r²SCAN predicts that P on O's site in α-Al2O3 (space group R-3c) (charge +1) (remark: such values missed their lab check, which had only other elements) has an initial-state Al 2p BE shift vs. pristine bulk (one atom, 2.1 Å from defect center) of -0.22 eV, an initial-state Al 2p core-level binding-energy shift relative to the perfect crystal (single atom 2.2 Å from the defect center, lower value of the 2 inequivalent sites at that distance) of -0.15 eV, an initial-state Al 2p core-level binding energy shift relative to the pristine crystal for an atom 2.2 Å from the defect center (higher value of 2 inequivalent site types at that distance) of 0.35 eV, an initial-state Al 2p BE shift vs. pristine bulk (one atom, 2.3 Å from defect center) of 0.16 eV, an initial-state Al 2p BE shift vs. pristine bulk (one atom, 3.0 Å from defect center) of 0.58 eV and an initial-state Al 2p BE shift vs. pristine bulk (one atom, 3.1 Å from defect center) of 0.63 eV.
r²SCAN predicts that Al_i in wurtzite AlN (q = +1) (remark: such values missed their lab check, which had only other elements) has an initial-state Al 2p BE shift vs. the perfect crystal (avg. of 2 atoms, 3.9 Å from defect center) of 0.78 eV.